Calculated properties

formula  space group  functional  mean interatomic distance between yttrium and its 6 nearest neighbouring atoms [Å]  mean interatomic distance between gallium and its 6 nearest neighbouring atoms [Å]
Sc9Ga2YN12  C2/m, monoclinic  DFT (PBE)  2.325  2.250